Simulation summary

crystal & symmetry & theory & remark & mixing enthalpy with respect to Pca21 PtSiS and Pca21 PtSnS [meV per atom] \\
\hline
triclinic SnPt$_4$Si$_3$S$_4$ & No. 1 & HSE06 hybrid DFT & doubtful: it includes the strain energy of another functional's geometry & 39.17 \\